1. InSnMoO6 (P42nm): r2SCAN+U rms displacement along one axis at 298 K (In) 0.063 Å, rms displacement along one axis at 298 K (Sn) 0.057 Å, rms displacement along one axis at 298 K (Mo) 0.054 Å, rms displacement along one axis at 298 K (O) 0.075 Å
2. rock-salt BaO: DFT-r2SCAN rms displacement along one axis at 298 K (Ba) 0.098 Å, rms displacement along one axis at 298 K (O) 0.119 Å